Within isotropic Eliashberg theory in PBEsol, Li2AgSn (F-43m) is found to have an isotropic Eliashberg T_c of 0.0 K.

Within vdW-DF-cx, Te2ICl (R3m) is found to have a cell volume per atom of 32.3 Å³ per atom.

ThBiPo (P4/nmm) was studied in DFT-PBEsol, where its logarithmic average phonon frequency ω_log equals 8.9 meV and its twice the first moment of the Eliashberg function α²F(ω) equals 28 meV².

Na3LiBe2F8 (C2/c) was studied in DFT-r2SCAN (remark: without LO-TO splitting), where its maximum zone-center phonon frequency (no LO-TO splitting) equals 982 cm^-1.

Within HSE06 with spin-orbit coupling, MgCdSi2As4 (Pc) is found to have a difference between the direct and fundamental band gaps (HSE06+SOC) of 0.08 eV and a spin–orbit lowering of the HSE06 gap E_g of 0.06 eV.

Within DFT-r2SCAN, Pd5AlP (P4/mmm) is found to have a net spin moment of 0.00 μ_B/atom.

YCuGe (P6_3/mmc) (temperature: 1200) was studied in PET-MAD, by classical dynamics at 300 K, where its linear thermal expansion coefficient at 300 K from molecular dynamics with a universal interatomic potential equals 10.7 ppm/K.

Ba2Mn2SbAsF2 (Pmma) was studied in DFT-r2SCAN (remark: or more), where its maximum eigenvalue of the hole effective-mass tensor equals 50 m_0.

Sc2CuAl (Fm-3m) was studied in r2SCAN+rVV10, where its density equals 4.09 g/cm^3, its ΔE vs. competing phases equals 45 meV atom⁻¹, its cohesive energy of the solid equals 4.42 eV atom⁻¹ and its electronic density of states at the Fermi level N(E_F) equals 0.62 per eV per atom.

Re4OsAl4 (I4/mmm) was studied in DFT-r2SCAN, where its TDDFT absorption depth at 30.4 nm equals 44.7 nm, its TDDFT absorption depth at 58.4 nm equals 7.6 nm, its TDDFT reflectance at 30.4 nm equals 0.36 % and its TDDFT reflectance at 58.4 nm equals 26.2 %.

BaPb3S4 (Pm-3m) was studied in r2SCAN+rVV10, averaged at 300 K, where its average hole effective mass equals 0.21 m_0.

Within r2SCAN+D4, Nb2Te (P4/mmm) is found to have a ΔE vs. competing phases of 16 meV atom⁻¹ and an electronic density of states at the Fermi level N(E_F) of 0.79 per eV per atom.